a mean-field microkinetic model on r2SCAN+rVV10//rev-vdW-DF2 (worse than guessing on published processes) predicts that thermal ALD of Rh on Rh(111) from Rh(cod)Cp, then O3, then H2 (doses: 10 Pa for 2 s then 100 Pa for 10 s then 100 Pa for 10 s, with 5 s purges, cod: 1,5-cyclooctadiene) (remark: this model missed its lab check; the model has no sink for the precursor's carbon, so any that stays limits growth; the slab's lower magnetic state isn't used; no growth of Rh; that may be false, as this functional puts deposition too far uphill) has a net GPC (Rh, 100 °C) of 0.0058 atoms/nm².